{"compound": "Σ87 (11 -7 2)[11-2] symmetric tilt grain boundary in bcc Mo", "method": "PBEsol", "remark": "not checked against measurements", "work of separation [J/m²]": 4.69}
{"compound": "the Σ43 (761)[-111] symmetric tilt grain boundary in fcc Ir", "method": "PBEsol", "remark": "not checked against measurements; may depend on the cell's size", "work of separation [J/m²]": 4.97}